Computed values

At the rev-vdW-DF2 level, the splitting of surface-bound CH3CH2OH into surface-bound CH2CH2OH and one hydrogen adatom on rhodium (111) precovered with methylcyclopentadienyl at an areal density of 1.9 nm⁻² (A = 1.57 nm²) shows a transition-state C–H bond length for the bond being broken of 1.49 Å, a rigid-slab imaginary frequency at the first-order saddle point, given as a positive number of 912 cm^-1, a net Bader charge on the adsorbate in the activated complex of -0.06 e and a ΔE_ZPE‡ for the forward reaction of -0.15 eV.